Calculated properties

| Compound | Symmetry | Case | Functional | Remark | Result |
|---|---|---|---|---|---|
| tiemannite (mercury selenide) | - | substitutional Al on the Hg site (Al_Hg), 1 in 16 | hybrid DFT (HSE06) | - | calculated ε(lowest unoccupied) − ε(highest occupied) 0.000 eV |
| calcium metagermanate perovskite | Pnma | substitutional Bi on the Ge site (Bi_Ge), 1 in 8 | hybrid DFT (HSE06) | - | calculated ε(lowest unoccupied) − ε(highest occupied) 0.710 eV; total magnetic moment per cell 1 μB; maximum local spin moment 0.181 μB |
| chalcopyrite copper indium sulfide | - | - | SOGGA | - | calculated ε(lowest unoccupied) − ε(highest occupied) 0.052 eV |
| ferrous pseudobrookite (iron dititanate) | - | neutral O-site vacancy (V_O) (next to 2 Fe and 2 Ti), 48-atom cell | hybrid DFT (HSE06) | - | calculated ε(lowest unoccupied) − ε(highest occupied) 0.219 eV; total magnetic moment per cell 22 μB; maximum local spin moment 3.533 μB |
| chalcopyrite zinc silicon arsenide | - | substitutional Nb on the Zn site (Nb_Zn), 1 in 10 | DFT (r2SCAN) | - | calculated ε(lowest unoccupied) − ε(highest occupied) 0.215 eV |
| 3R-molybdenum disulfide | - | substitutional Rh on the Mo site (Rh_Mo), 1 in 16 | rVV10 | - | calculated ε(lowest unoccupied) − ε(highest occupied) 0.102 eV |
| TlSe-type InGaTe2 | I4/mcm | Si substituting for Ga, 1 in 8 | DFT (r2SCAN) | - | calculated ε(lowest unoccupied) − ε(highest occupied) 0.000 eV |
| BiSb2Te3 | P-3m1 | - | r²SCAN+D3(BJ) | - | calculated ε(lowest unoccupied) − ε(highest occupied) 0.000 eV |
| Cd7SnS2Se6 | P1 | neutral Se-on-S antisite defect (Se_S) (next to 6 Cd), 32-atom cell | hybrid DFT (HSE06) | - | calculated ε(lowest unoccupied) − ε(highest occupied) 0.000 eV |
| Ge3Si | Pm | substitutional Ga on the Ge site (Ga_Ge) (site 3 of 12), 1 in 24 | DFT (LDA) | - | calculated ε(lowest unoccupied) − ε(highest occupied) 0.000 eV |
| AuAgS4 | P2/c | substitutional P on the S site (P_S) (site 1 of 2), 1 in 16 | DFT (r2SCAN) | - | calculated ε(lowest unoccupied) − ε(highest occupied) 0.000 eV |
| Mo4SSe6Te | P3m1 | neutral interstitial Te (Te_i), 48-atom cell | sX-LDA | doubtful: the cells may differ in a second way, such as a distortion that only some of them made, so their differences needn't come from the stated change | calculated ε(lowest unoccupied) − ε(highest occupied) 0.074 eV |
| Cd2Hg2Se3Te | P3m1 | - | BEEF-vdW | - | calculated ε(lowest unoccupied) − ε(highest occupied) 0.000 eV |
| Ca2CrNbO6 | P21/c | neutral Cr vacancy, 40-atom cell | r²SCAN+rVV10 | not the ground state | calculated ε(lowest unoccupied) − ε(highest occupied) 0.435 eV |
| PbZnS2 | P3m1 | neutral Pb-site vacancy (V_Pb) (3-fold site), 32-atom cell | rVV10 | doubtful: the moment doesn't fit the electron count, so bands are partly filled on this k-mesh | calculated ε(lowest unoccupied) − ε(highest occupied) 0.000 eV |
| Ga4B3P7 | Cm | neutral P-site vacancy (V_P) (site 2 of 7), 42-atom cell | DD-PBE0 | - | calculated ε(lowest unoccupied) − ε(highest occupied) 0.000 eV; total magnetic moment per cell 1 μB; maximum local spin moment 0.207 μB |
| Ge2Si3 | I-4m2 | neutral Si-site vacancy (V_Si) (site 2 of 3), 30-atom cell | AM05 | - | calculated ε(lowest unoccupied) − ε(highest occupied) 0.000 eV |
| Pb4SnS5 | C2/m | substitutional As on the S site (As_S) (next to 5 Pb and 1 Sn), 1 in 15 | DFT (LDA) | - | calculated ε(lowest unoccupied) − ε(highest occupied) 0.000 eV |
| ε-indium monoselenide | P-6m2 | substitutional Zn on the In site (Zn_In) (site 2 of 2), 1 in 16 | rVV10 | doubtful: the moment doesn't fit the electron count, so bands are partly filled on this k-mesh | calculated ε(lowest unoccupied) − ε(highest occupied) 0.000 eV |
| tantalum phosphide | I4_1md | - | hybrid DFT (HSE06) | - | calculated ε(lowest unoccupied) − ε(highest occupied) 0.124 eV |
| inverse perovskite Sr3SnO | - | substitutional K on the Sr site (K_Sr), 1 in 21 | hybrid DFT (HSE06) | - | calculated ε(lowest unoccupied) − ε(highest occupied) 0.000 eV |
| Cd4ZnS4Te | Cm | neutral Cd-site vacancy (V_Cd) (site 1 of 4), 30-atom cell | r²SCAN+SOC | - | calculated ε(lowest unoccupied) − ε(highest occupied) 0.000 eV |
| Sb4SeTe5 | Cm | - | r²SCAN+D3(BJ) | - | calculated ε(lowest unoccupied) − ε(highest occupied) 0.177 eV |
| RbAg3Te2 | P-1 | - | DFT (PBEsol) | - | calculated ε(lowest unoccupied) − ε(highest occupied) 0.120 eV |
| K2NaGaI4 | P2/m | substitutional Se on the I site (Se_I) (next to 2 Ga, 3 K and 1 Na), 25% Se | hybrid DFT (HSE06) | - | calculated ε(lowest unoccupied) − ε(highest occupied) 0.000 eV |
| CaSn2O3 | Pnma | substitutional N on the O site (N_O) (site 2 of 2), 4.17% N | GW (G₀W₀@r²SCAN) | - | calculated ε(lowest unoccupied) − ε(highest occupied) 1.211 eV |
| KAg3CdC6N6 | P312 | neutral interstitial Cd (Cd_i), 34-atom cell | PBE0 | - | calculated ε(lowest unoccupied) − ε(highest occupied) 2.193 eV |
| Hf3Sn2S7Se3 | P3m1 | substitutional Sb on the Se site (Sb_Se) (site 3 of 3), 1 in 9 | HSE06+D3(BJ) | - | calculated ε(lowest unoccupied) − ε(highest occupied) 0.000 eV |
| In2Ga2S3Te | P3m1 | neutral Ga-on-Te antisite, 32-atom cell | HSE06+D3(BJ) | - | calculated ε(lowest unoccupied) − ε(highest occupied) 0.000 eV |
| MgCdZn2O4 | Pm | substitutional N on the O site (N_O) (next to 2 Cd, 1 Mg and 1 Zn), 12.5% N | DFT (PBEsol) | - | calculated ε(lowest unoccupied) − ε(highest occupied) 0.000 eV |
| In7P3As3Sb | Imm2 | substitutional Se on the P site (Se_P) (site 2 of 3), 1 in 6 | DFT (PBEsol) | - | calculated ε(lowest unoccupied) − ε(highest occupied) 0.000 eV |
| Bi8Se3 | C2/m | substitutional Br on the Se site (Br_Se) (6-fold site), 1 in 9 | DFT (LDA) | - | calculated ε(lowest unoccupied) − ε(highest occupied) 0.000 eV |